Calculated properties

polar Pca2₁ HfO2 containing Sr on 3.12% of cation sites together with compensating O-site vacancies on 1.56% of O sites, εxx = εyy = -2% referred to the polar phase's (111) plane, this phase's own lowest-energy orientation, one SQS realization, Hf31SrO63 by r2SCAN+rVV10 -> average Bader charge of Sr 1.58 e, average Bader charge of Hf 2.72 e, average Bader charge of O -1.36 e
amorphous ternary oxide containing indium and zinc in a mole ratio of 1 to 3, O atom (bonded to 1 In and 3 Zn at 1.97 to 2.24 Å), undefected host, quenched structure no. 4 by r²SCAN (remark: such values missed their lab check; a learned potential made the glass) -> electric quadrupole coupling constant C_Q of the O-17 nucleus 2.42 MHz, ηQ 0.29
c-BN, W_{B}, neutral charge state with 1 unpaired electron by r2SCAN + T-matrix and Boltzmann transport (remark: this method missed its lab check; leaves out scattering by the defect's spin or reorientation; the force constants are rough) -> threshold defect concentration (10% decrease in lattice thermal conductivity κ_lat, 300 K) 1.5e+18 cm⁻³, threshold defect concentration (50% decrease in lattice thermal conductivity κ_lat, 300 K) 3.6e+19 cm⁻³
gas-phase dissociation ScCl3(SMe2)⁺ → ScCl3⁺ + Me2S by ωB97M-V//ωB97X-D3(BJ) (remark: not checked against measurements) -> dissociation energy D_0 2.71 eV
rhombohedral Pb2ZrTiO6 (#160), Ru_{Ti} by r²SCAN -> distance between Ru and its nearest neighbor O in the +4 charge state 1.85 Å, Δr(Ru) from the lattice site, q = +4 0.11 Å, distance between Ru and its nearest neighbor O in the +3 charge state 1.84 Å, Δr(Ru) from the lattice site, q = +3 0.09 Å, distance between Ru and its nearest neighbor O in the +2 charge state 1.87 Å, Δr(Ru) from the lattice site, q = +2 0.08 Å
isolated system of one neutral phosphorus atom and one neutral bromine atom, pair energy minus the sum of the isolated-atom energies, lowest state found by scalar-relativistic Hartree-Fock (remark: not checked against measurements) -> interaction energy at a separation of 0.2 Å 9885.2 eV, interaction energy at a separation of 0.25 Å 6124.1 eV, interaction energy at a separation of 0.3 Å 3972.7 eV, interaction energy at a separation of 0.35 Å 2708.0 eV, interaction energy at a separation of 0.4 Å 1933.4 eV, interaction energy at a separation of 0.45 Å 1433.1 eV
amorphous In2O3, O atom (bonded to 4 In at 2.15 to 2.30 Å), defect-free, quenched sample 1 by LAK on r2SCAN geometries (remark: such values missed their lab check; a learned potential made the glass) -> electric quadrupole coupling constant C_Q of the O-17 nucleus 2.58 MHz
a free-standing (011) film of 8 cation layers cut from non-polar orthorhombic (Pbcn) ZrO2, indexed on a 5.0 × 5.6 × 5.2 Å cell, with 2 H2O taken up on each face per 38 Å² cell by PBEsol on r2SCAN+rVV10 geometries (remark: the same calculation in r2SCAN+rVV10 missed its lab check; the Pbcn crystal isn't quite a minimum; it may have no barrier to the lower form; rough, as the bare film leaves this phase; only metastable) -> total-energy change on adsorption per H2O added to the pristine slab (negative if stabilizing) -1.358 eV
amorphous multicomponent oxide with In, Ga and Zn cations in a mole ratio of 2:2:1, O atom (bonded to 1 In, 1 Ga and 1 Zn at 1.82 to 2.17 Å), undefected host, quenched structure no. 6 by r2SCAN with semicore states (remark: such values missed their lab check; a learned potential made the glass) -> electric quadrupole coupling constant C_Q of the O-17 nucleus 4.51 MHz
the gas-phase reaction WF6 + H2O → WF5(OH) + HF by PBE0-D3(BJ) (remark: not checked against measurements; the barrier from the reactants' complex may be much higher) -> Δ‡H (one step, 298 K, from separated reactants) 68.0 kJ mol⁻¹, Eyring activation entropy of one step at 298 K and 1 bar, with separated reactants as reference -142 J/(mol K)
beryllium-doped P6₃mc GaN with 1.39% substitution on the gallium sublattice (6.1×10²⁰ dopant atoms/cm³), regularly spaced neutral dopants, constrained to the pristine r2SCAN cell, no SO coupling by TASK on r2SCAN geometries (remark: the same calculation in HSE06 missed its lab check) -> BM shift (undoped host, RBA, same hole density p) 0.176 eV, Drude effective mass for an equal density of holes in the rigid bands of the undoped host 1.43 mₑ, unscreened plasma frequency ħω_p (rigid-band model of the undoped host, same hole density) 0.767 eV
amorphous multicomponent oxide with In, Ga and Zn cations in a mole ratio of 4:1:1, O atom (bonded to 3 In and 1 Zn; 3.38 Å from the defect) (the higher in coupling of 2 such) at interstitial H (charge +1; as a hydroxyl; nearest metals In at 2.3 Å, In at 2.6 Å, Zn at 2.6 Å, In at 2.6 Å and In at 2.8 Å) by r²SCAN (remark: such values missed their lab check; a learned potential made the glass) -> electric quadrupole coupling constant C_Q of the O-17 nucleus -1.54 MHz, ηQ 0.49
Os2Al3-type Ru2Al3 82° (2 -1 -3)/(-3 1 -16) asymmetric GB by r²SCAN (remark: not checked against measurements) -> interfacial energy of the grain boundary 1.72 J/m^2
clean W(110) surface, reaction HfCp(NMe2)3 → C11H22HfN3* + H* (by C-H scission; HfCp(NMe2)3 = (cyclopentadienyl)tris(dimethylamido)hafnium) at a full inhibitor layer of butanoic acid (bound by nPrCOOH → C4H7O* + O* + ½ H2; 4.0 per nm²), 1.48 nm² supercell, gas pressure 10 Pa by transition-state theory on optB88-vdW//r2SCAN+rVV10 (remark: not checked against measurements; a product has no bond to the surface, and might desorb; assumes that the H is carried off; with estimated vibrations) -> log10 of the net rate per site in s⁻¹ at 150 °C, ignoring competing reactions -2.9, log10 of the net rate per site in s⁻¹ at 250 °C, ignoring competing reactions -3.7, log10 of the net rate per site in s⁻¹ at 350 °C, ignoring competing reactions -4.2
lone Rh ad-atom directly on InP(110), with no layer in between, surface reaction allowed by r2SCAN+rVV10 (remark: this method missed its lab check; it reacts with the surface, and a lower structure may well be missing) -> adatom adsorption energy vs. free atom, sign chosen so that positive means bound 4.28 eV
elementary step Al(CH3CH(CH2)CH3)3Cl* + TiCl3* → Al(CH3CH(CH2)CH3)2Cl* + Ti(CH3CH(CH2)CH3)Cl3* on the Al termination of Al3Ti(110) by RPBE//rev-vdW-DF2 (remark: this method puts whole depositions too far uphill) -> reaction energy at infinite separation of the adsorbed species -0.15 eV
(101)-oriented alpha-cristobalite SiO2 with 4.9 Q3 Si-OH surface sites per nm², band of the Si-O stretch of O bonded to Hf and Si (mixed with the Hf-O stretch of O bonded to Hf and Si; one mode per cell) at the reacting site before the step Hf-O-H* + SiH3(NiPr2) → Hf-O-SiH3* + HNiPr2 (earlier: HfCl4 binds at O-H and loses Cl as HCl, then H2O replaces the grafted group's Cl with OH, releasing HCl (three times)), in-plane cell area of 1.6 nm² by GGA-PBEsol (remark: not checked against measurements) -> IIR per cell (E ⊥ surface) 170 km/mol
single N-for-O substitution in a low-density model of amorphous InGaZnO4 at 5.53 g/cm³, O site, original bond lengths 1.88 Å (Ga) and 1.96, 2.03, 2.12 Å (Zn) by HISS (remark: a learned potential made the glass; not checked against measurements, and a related check on crystals missed; one site in one model; includes a lasting rearrangement of the glass) -> (+/-) transition level below the conduction band 1.15 eV, (+/-) transition level above the valence band 2.07 eV
w-AlN:Sc with Sc at 8.33% of cation sites, uniform switching path through layered-hexagonal, (0001) film, ε_biax = -1%, one quasirandom Al44Sc4N48 cell by r2SCAN+rVV10 (remark: not checked against measurements) -> transition-state energy for polarization switching, relative to the initial polar state 460.4 meV per formula unit, energy difference between the reversed and initial states at fixed dopant positions 0.0 meV per formula unit
Mg/Ti co-substituted wurtzite AlN with cation-site fractions of 8.33% Mg and 8.33% Ti, uniform switching path through layered-hexagonal, (0001) film, ε_biax = 0%, one quasirandom Al40Mg4Ti4N48 cell by r²SCAN (remark: the same calculation in r2SCAN+rVV10 missed its lab check; real films switch at far lower fields) -> intrinsic switching field from the maximum slope of the energy path, forward 30.8 MV/cm, Ec,int from the path's maximum slope, backward direction 29.7 MV/cm
gas-phase reaction IrBr3⁻ → IrBr2 + Br⁻ by ωB97M-V//ωB97X-D3(BJ) (remark: not checked against measurements; a ground state's spin is unsure) -> dissociation energy D_0 2.16 eV
gas-phase reaction PH2(OMe) → PH + MeOH by ωB97M-V//PBE0-D3(BJ) (remark: not checked against measurements) -> reaction enthalpy change, ΔH_rxn (298 K) 229.5 kJ mol⁻¹, reaction Gibbs energy, ΔrG, at T = 298 K and p = 1 bar 184 kJ mol⁻¹, reaction Gibbs energy, ΔrG, at T = 500 K and p = 1 bar 153 kJ mol⁻¹, reaction Gibbs energy, ΔrG, at T = 700 K and p = 1 bar 123 kJ mol⁻¹
O-deficient, Er-doped monoclinic HfO2 (P21/c), 6.25% of cation sites holding Er and 1.56% of O sites empty for charge neutrality, εxx = εyy = -2% referred to the polar phase's (001) plane, this phase's own lowest-energy orientation, one SQS realization, Hf30Er2O63 by r2SCAN+rVV10 -> ECN(Er) 6.7, average bond distance of Er to its bonded neighbors 2.233 Å, ECN(Hf) 6.5, average bond distance of Hf to its bonded neighbors 2.104 Å, ECN(O) 3.4, average bond distance of O to its bonded neighbors 2.109 Å
β-Si3N4 (0001) with surface densities of 6.0 nm⁻² for NH2 and 6.0 nm⁻² for NH, C atom (in C8H8O2Ru; bonded to O and Ru; one of 2 alike) of the adsorbed product of the step Ru(chd)(CO)3 → Ru(chd)(CO)2* + CO (chd = 1,3-cyclohexadiene), adsorption density 0.67 nm⁻² by r2SCAN ΔSCF on r2SCAN+rVV10 geometries (remark: its lab check passed, but had no case like this; the product may have lower forms) -> BE(C 1s) relative to E_vac of the surface prior to adsorption (single-line experimental calibration) 290.57 eV